First-principles data

| Formula | Case | Theory | Remark | Result |
|---|---|---|---|---|
| Mo(NH₂)Cl₄* rearrangement to Mo(HCl)(NH)Cl₃* over Mo/N-terminated β-Mo₂N(001) | - | rev-vdW-DF2 | this method puts whole depositions too far uphill | reaction energy with each species adsorbed separately 1.33 eV |
| Ru(CO)₂(ads) → Ru(CO)(ads) + CO(ads) on O-covered Ru(0001), initial O coverage 11.8 atoms nm⁻² | simulation cell of 1.02 nm² in the surface plane | RPBE//rev-vdW-DF2 | this method puts whole depositions too far uphill | reaction energy with each species adsorbed separately -0.21 eV |
| aminated monoclinic HfO₂(001), with 3.8 bridging NH₂ and 3.8 bridging OH per nm² | etch step *Hf + *NH2 + HBr(g) → *Hf-Br + NH3(g) (HBr turning NH2 into NH3), lateral cell area of 1.06 nm² | ωB97M-V//r²SCAN+rVV10 | not checked against measurements; the surface is metastable, as it has a lower form | energy change of reaction, separated reactants to products after desorption -0.24 eV; reaction energy ΔE = E(separated products) − E(separated reactants), best site found -0.53 eV; ΔE_rxn (separated reactants → adsorbed products, before desorption) -1.52 eV |
| bond scission of adsorbed SiH₂Cl that gives SiHCl* and H* on tungsten (110) | - | rev-vdW-DF2 | not checked against measurements | reaction energy with each species adsorbed separately -0.40 eV |
| bond scission of adsorbed HCHO that gives CH₂* and O* on molybdenum (321) | - | r²SCAN+rVV10//rev-vdW-DF2 | not checked against measurements | reaction energy with each species adsorbed separately -1.45 eV |
| otherwise H-covered Si(001)-2×1, with one Sb atom as the first atom's partner in its dimer | reaction Cl* + H* → HCl(g) (recombinative desorption) at neighbouring atoms of two dimers in one row (Si-Cl and Si-H), no H on Sb, 2.36 nm² cell | RPBE//r²SCAN+rVV10 | not checked against measurements | ΔE to the non-interacting products (reaction energy) 2.76 eV |
| Ta(NH₂)I₂* → Ta(NH)I₂* + H* on the N-terminated ε-TaN(101̄1) surface | - | rev-vdW-DF2 | this method puts whole depositions too far uphill | reaction energy with each species adsorbed separately -1.44 eV |
| amorphous Si₂N₂O functionalized with NH₂ at 1.7/nm², OH at 3.4/nm² and NH at 3.4/nm² | reaction N-H* + HfCp(NMe2)3 → N-Hf(C5H5)(NMe2)2* + HNMe2 (HfCp(NMe2)3 = (cyclopentadienyl)tris(dimethylamido)hafnium), lateral cell area: 1.18 nm² | r²SCAN+rVV10 | not checked against measurements; its edge-sharing tetrahedra may be unusually reactive; one patch of a glass that a learned potential made; the slab has a lower form | energy of the adsorbed products relative to the separated reactants -1.10 eV; ΔE_r for non-interacting reactants going to non-interacting products -0.88 eV; E_des of the gaseous product 0.23 eV |